DFT results

At the LC-ωPBE-D3(BJ)/SMD//B3LYP-D4 level, the breaking of the Si-N bond by H2PO4⁻(aq) in SiN_x modeled as the cluster SiF3-N(SiH3)2 (3 further explicit waters, etchant at 1 mol/L, associative path) (remark: this method missed its lab check) shows a free energy of adduct intermediate IM3 with respect to the isolated reactants at 25 °C of -6.9 kJ mol⁻¹, a Gibbs free energy of the fourth transition state (H transfer) relative to the separated reactants at 25 °C of -0.7 kJ mol⁻¹, a ΔG_IM4 relative to the sum of the isolated reactants (adduct, T = 25 °C) of -24.7 kJ mol⁻¹, a relative Gibbs energy of intermediate 5 (adduct, 25 °C, separated reactants = 0) of -31.1 kJ mol⁻¹, a ΔG(TS6, Si–N cleavage) vs. separated reactants at 25 °C of -18.3 kJ mol⁻¹ and a ΔG_PC relative to isolated reactants (T = 25 °C) of -39.3 kJ mol⁻¹. At the LC-ωPBE-D3(BJ)/SMD//B3LYP-D4 level, the H3O⁺-assisted cleavage of the Si–N bond of Si(NH2)2(OH)-N(SiH3)2 (a Si3N4 model cluster) by HF in water (3 further explicit waters, etchant at 1 mol/L, its parts already together, associative path) (remark: this method missed its lab check) shows a free energy of adduct intermediate IM3 with respect to the isolated reactants at 25 °C of -101.4 kJ mol⁻¹, a ΔG_IM4 relative to the sum of the isolated reactants (adduct, T = 25 °C) of -91.6 kJ mol⁻¹, a free energy at 25 °C of the 5th transition state, with 2 H transfers, taking the separated reactants as zero of -60.9 kJ mol⁻¹, a relative Gibbs energy of intermediate 5 (adduct, 25 °C, separated reactants = 0) of -105.3 kJ mol⁻¹, a ΔG(TS6, Si–N cleavage) vs. separated reactants at 25 °C of -82.4 kJ mol⁻¹ and a ΔG_PC relative to isolated reactants (T = 25 °C) of -136.5 kJ mol⁻¹.